First-principles data

With DFT (PBEsol), we obtain for MgPt2In (space group I4/mmm) a bulk modulus of 158 GPa.
With SevenNet-l3i5 (machine-learned potential), we obtain for ordered CdSi0.5Ge0.5P0.5Sb0.5As (space group P1) a bulk modulus of 51 GPa.
Calculations on VS (space group P-6m2) with DFT (PBEsol) yield a bulk modulus of 187 GPa.
Calculations on Al2Ga3BP6 (space group Pmm2) with DFT (PBEsol) yield a bulk modulus of 94 GPa.
Calculations on CaAg2SiSe3S (space group P1) with MACE-MPA-0 (machine-learned potential) yield a bulk modulus of 18 GPa.
Calculations on Cd2MgSeTe2 (space group C2) with PET-OMAD-S (machine-learned potential) yield a bulk modulus of 46 GPa.
Calculations on Sn3PbSi2 (space group Imm2) with DFT (PBEsol) yield a bulk modulus of 49 GPa.
With DFT (PBEsol), we obtain for HfTaW (space group Imma) a bulk modulus of 200 GPa.
Calculations on BaScPdCd (space group R3m) with hybrid DFT (HSE06) yield a bulk modulus of 35 GPa.
With DFT (PBEsol), we obtain for NbOsP (space group F-43m) a bulk modulus of 231 GPa.
With HSE06+D3(BJ), we obtain for BiSbS2Te (space group P2/m) a bulk modulus of 42 GPa.
Calculations on YZrCu2 (space group Fm-3m) with hybrid DFT (HSE06) (remark: doubtful) yield a bulk modulus of 86 GPa.